First-principles data

formula  symmetry  method  result
NaCdPuCl6  P-31c  r²SCAN+rVV10  energy separation to the next valence band of the same spin 0.00 eV; energy separation between the spin-up and spin-down valence-band maxima 2.36 eV
trigonal Rb$_3$Zn$_2$VF$_9$  P$\bar{3}$m1  r²SCAN+U  energy separation to the next valence band of the same spin 0.00 eV
tetragonal LuCu$_2$O$_4$  I4$_1$/a  DFT-r2SCAN  energy separation to the next valence band of the same spin 0.84 eV
monoclinic AmGeF$_7$  P2$_1$  DFT-r2SCAN  energy separation to the next valence band of the same spin 0.00 eV
trigonal RbFe(SO$_4$)$_2$  P$\bar{3}$  r²SCAN+U  energy separation to the next valence band of the same spin 0.00 eV
trigonal Tl$_3$PbNi$_2$F$_9$  P$\bar{3}$m1  r²SCAN+U  energy separation to the next valence band of the same spin 0.06 eV
trigonal Rb$_2$TcF$_6$  P$\bar{3}$m1  DFT-r2SCAN  energy separation to the next valence band of the same spin 0.00 eV
Co2SiO4  Imma  r²SCAN+U  energy separation to the next valence band of the same spin 0.01 eV
trigonal Fr$_2$PuF$_6$  P$\bar{3}$m1  DFT-r2SCAN  energy separation to the next valence band of the same spin 0.01 eV; energy separation between the spin-up and spin-down valence-band maxima 2.64 eV
monoclinic Gd$_4$N$_2$SeS$_2$  C2/m  DFT-r2SCAN  energy separation to the next valence band of the same spin 0.68 eV
orthorhombic LaO(O$_2$)  Cmcm  DFT-r2SCAN  energy separation to the next valence band of the same spin 0.20 eV
orthorhombic AgCu$_4$F$_7$  Imm2  DFT-r2SCAN  energy separation to the next valence band of the same spin 0.00 eV
orthorhombic FeTiF$_6$  Immm  r²SCAN+U  energy separation to the next valence band of the same spin 2.24 eV
tetragonal ytterbium arsenate  I4$_1$/amd  DFT-r2SCAN  energy separation to the next valence band of the same spin 0.00 eV
monoclinic manganese bismuth selenide  C2/m  r²SCAN+rVV10  energy separation to the next valence band of the same spin 0.01 eV
orthorhombic RbLuNiO$_3$  Cmcm  r²SCAN+U  energy separation to the next valence band of the same spin 0.13 eV